Calculated properties

| Compound | Method | Remark | Result |
|---|---|---|---|
| arsenic dopant replacing silicon at site 1 of atomic plane 4 (coordinated by 4 Si) at the interface between silicon and amorphous Ti0.50Si0.50, sample 14 | HSE06 + SOC | - | segregation energy with respect to a bulk site -0.44 eV; electron Schottky barrier shift ΔφBn -0.514 eV |
| interstitial carbon occupying a film void with no near neighbours (site 1) in model 12 of the amorphous Ti0.50Si0.50-on-silicon contact | HSE06 + SOC | - | segregation energy with respect to a bulk site -0.61 eV; electron Schottky barrier shift ΔφBn -0.126 eV |
| O-covered Pt(111) under a strain of +1% | HSE06 (VASP, free layers: 2, layers: 4) | - | oxygen adsorption energy (θ = 1/4 ML) -1.48 eV; ΔΦ at 1/4 ML 0.32 eV |
| oxygen on a monolayer of Re on Rh(111) at +3% strain | the mean of r2SCAN and BEEF-vdW | - | oxygen adsorption energy (θ = 1/4 ML) -3.55 eV; ΔΦ at 1/4 ML -0.09 eV; energy to exchange the top two layers with adsorbed oxygen 0.22 eV/atom |
| Ga for Ge in the film (site 3, with 4 Ti and 2 Si as neighbours) at a contact of amorphous Ti0.33(Si,Ge)0.67 on Si0.5Ge0.5, sample 3 | HSE06 + SOC | - | segregation energy with respect to a bulk site -0.46 eV; electron Schottky barrier shift ΔφBn 0.135 eV |
| Si hopping along Si⁰-Si²⁺-O at a Si(110)/SiO2 interface, model D (entry 25: Si-Si 2.35 Å, Si-O-Si 134°) at -0.1% strain | r2SCAN (VASP, relaxed, arrangements: 6, force limit: 0.025) | - | formation energy with the atom's chemical potential taken in crystalline Si 3.71 eV |
| P hopping along Si³⁺-NH(for O)-Si⁴⁺ at a rough Si(001)/SiO2 interface (across 5: Si-O-Si 129°) | HSE06 (VASP, on a learned potential's structure, mesh: 2) | - | Em 0.23 eV |
| Σ11(332) grain boundary in molybdenum with carbon in interstice 3 and host atoms replaced by carbon at the large-volume site and sulfur at the small-volume site | r2SCAN (our DFT code, on a learned potential's structure, transmission mesh ang: 130) | - | area-specific resistance 1.441 fΩ m² |
| Ga_Si defect coordinated to 2 Ti and 3 Si at site 3 in plane 1 of Si/a-Ti0.50Si0.50 junction sample 15 | DFT-r2SCAN | - | volume expansion caused by the dopant 0.352 Å³; post-dopant-removal residual energy -0.00015 eV; magnitude of the irreversible volume change left after dopant removal 0.086 Å³ |
| Σ11(113) grain boundary in Ir with Si in hole 1 and B in hole 2 and C in hole 3, in a 2-fold cell | r2SCAN (CP2K, on a learned potential's structure, mesh ang: 28, transmission mesh ang: 130) | - | area-specific resistance 1.056 fΩ m² |
| a (20-21) grain boundary in Ru with O in hole 2 | DFT-r2SCAN | - | energy of segregation per defect -1.03 eV; grain boundary energy (GBE) 0.32 J/m^2; excess volume per unit grain boundary area 0.340 Å; area-specific resistance 0.621 fΩ m² |
| W Σ3(111) GB with interstitial H at site 1 | r2SCAN (our DFT code, on a learned potential's structure, coarse mesh) | - | energy of segregation per defect -1.03 eV; grain boundary energy (GBE) 1.74 J/m^2 |
| boron diffusion along the Si²⁺-O-Si³⁺ bridge (site 19, bond angle 148°) in model B of the SiO2/Si(001) interface at a strain of -1.2% | DFT-HSE06 | - | formation energy with the atom's chemical potential taken in crystalline Si 3.11 eV; final-state energy relative to the initial state of the hop 0.490 eV; Em 1.60 eV |
| B for Si in plane 5 (site 1, with 4 Si as neighbours) at a contact of amorphous Ti0.50Si0.50 on Si, sample 23 | r2SCAN (our DFT code, on VASP's structure) | - | segregation energy with respect to a bulk site -0.33 eV; electron Schottky barrier shift ΔφBn 0.860 eV |
| oxygen adsorbed on a single atomic layer of nickel on copper (111) subjected to +7.5% strain | the mean of r2SCAN and BEEF-vdW | - | oxygen adsorption energy (θ = 1/4 ML) -2.90 eV; differential O adsorption energy from 1/4 to 1/2 ML -2.34 eV; ΔΦ at 1/4 ML 0.60 eV; ν⊥(O) at 1/4 ML 355 cm-1; energy to exchange the top two layers with adsorbed oxygen 0.38 eV/atom |
| insertion Al(SiH3) + H3Si–SiH2OH → H3Si–Al(SiH3)–SiH2OH | ωB97M-V (Psi4) | - | activation barrier for insertion 8.71 kJ mol⁻¹ |
| sample 4 of the contact of amorphous Ti0.33(Si,Ge)0.67 on Si0.5Ge0.5 with Ge replaced by Se at plane 5, site 3 (1 Ge and 3 Si neighbours) | a tunnelling model on HSE06 + SOC | - | common logarithm of the specific contact resistance ρc in Ω·cm² -9.40 |
| Si hopping along Si⁰-Ge(for Si¹⁺)-O at a Si(110)/SiO2 interface, model B (entry 28: Si-Si 2.34 Å, Si-O-Si 133°) | HSE06 (VASP, on relaxed structures, arrangements: 3, test path: True) | - | Em 0.88 eV |
| Σ13(510) boundary in tungsten with boron occupying interstice 1 and silicon replacing the host atom at the loose site | LDA (SIESTA, on a learned potential's structure, single-ζ) | - | area-specific resistance 1.222 fΩ m² |
| Si-site In at the junction of amorphous Ti0.33(Si,Ge)0.67 with Si0.5Ge0.5 (sample no. 4, layer 3, site no. 1, local environment: 3 Ge, 1 Si) | r2SCAN (our DFT code, on VASP's structure, spin orbit: False) | - | segregation energy with respect to a bulk site -0.41 eV; electron Schottky barrier shift ΔφBn 0.361 eV |
| oxygen on Au(111) at +2% strain | the mean of r2SCAN and BEEF-vdW | - | oxygen adsorption energy (θ = 1/4 ML) -0.22 eV; ΔΦ at 1/4 ML 0.65 eV; ν⊥(O) at 1/4 ML 341 cm-1; energy to exchange the top two layers with adsorbed oxygen 0.00 eV/atom |
| a Σ9(114) grain boundary in Cu with O in hole 1 | r2SCAN (our DFT code, on a learned potential's structure, mesh ang: 45) | - | energy of segregation per defect -0.79 eV; grain boundary energy (GBE) 0.26 J/m^2 |
| O on Ni(111) exposed to 200 L O2 at 250 K | r2SCAN (VASP) | - | ΔE_ads for the last O atoms to adsorb -1.40 eV; mean Ead of atomic oxygen -2.19 eV |
| O hopping along Si³⁺-O-Si³⁺ at a Si(111)/SiO2 interface, model E (across 12: Si-O-Si 128°) | r2SCAN (VASP, relaxed, cutoff ev: 700) | - | formation energy with the atom's chemical potential taken in crystalline Si 4.19 eV |
| O* on Pd_ML/Au(111) after O2 exposure (100 L, T = 300 K) | r2SCAN (VASP) | - | ΔE_ads for the last O atoms to adsorb -1.45 eV; mean Ead of atomic oxygen -1.53 eV |
| oxygen adsorbed on +4%-strained Os(0001) with a subsurface Pt layer | r2SCAN (our DFT code) | - | oxygen adsorption energy (θ = 1/4 ML) -3.60 eV; ΔΦ at 1/4 ML -0.24 eV |
| insertion BF + H3CH2Si–NH2 → H3CH2Si–BF–NH2 | ωB97M-V (PySCF, def2-TZVPD, basis: def2-QZVPPD) | - | activation barrier for insertion 20.97 kJ mol⁻¹ |
| O on the Rh(111)-supported Co monolayer with an interlayer of Ir (slab strained by -4%) | the mean of r2SCAN and BEEF-vdW | a layer is far from its own lattice | oxygen adsorption energy (θ = 1/4 ML) -2.91 eV; differential O adsorption energy from 1/4 to 1/2 ML -2.18 eV; adsorption energy of oxygen on increasing the coverage from 1/2 to 1 ML -1.71 eV; energy to exchange the top two layers with adsorbed oxygen 0.79 eV/atom |
| P hopping along Se(for Si³⁺)-O-Si⁴⁺ at a Si(110)/SiO2 interface, model A (across 6: Si-O-Si 131°) | DFT-HSE06 | the structure didn't stay intact | final-state energy relative to the initial state of the hop 1.17 eV |
| As migration along Si²⁺–O–Si⁴⁺ at a rough Si(001)/SiO2 interface (across 15, Si–O–Si bond angle 142°) | HSE06 (VASP, on relaxed structures, cutoff ev: 650, fock grid: Normal, spin orbit: False) | - | formation energy with the atom's chemical potential taken in crystalline Si 1.68 eV |
| P for Ge in the film (site 9, with 9 Ti as neighbours) at a contact of amorphous Ti0.62(Si,Ge)0.38 on Si0.5Ge0.5, sample 1 | HSE06 + SOC | - | segregation energy with respect to a bulk site -1.94 eV; electron Schottky barrier shift ΔφBn -0.018 eV |
| Σ3(111) Cu bicrystal with C inserted at grain-boundary interstitial site 3 (2× supercell) | r2SCAN (CP2K, on a learned potential's structure, mesh ang: 28, transmission mesh ang: 130) | - | area-specific resistance 0.612 fΩ m² |